barium iron oxide Ba2Fe6O11 in C2, monoclinic
functional: HSE06
calculated energy band gap: 4.2 eV

nickel gallium oxide NiGa3O3 in Pm, monoclinic
functional: r2SCAN
net magnetic moment μ: 0.0 Bohr magnetons per atom

intermetallic NbMnFeAl in F-43m, cubic, (110) facet
functional: r2SCAN
surface formation energy: 2.0 J/m²

intermetallic ScMnAl8 in Amm2, orthorhombic
functional: r2SCAN
shear elastic modulus: 40 GPa
Young's modulus E: 105 GPa